First-principles data

formula	case	functional	ionization potential [eV]	experiment
Na3As-type Rb3Sb(0001) slab	11.1 Å thin film	HSE06@PBE	2.44	Rb3Sb (P63/mmc): ionisation energy 2.2 eV (film, effective photoemission threshold of photocathode)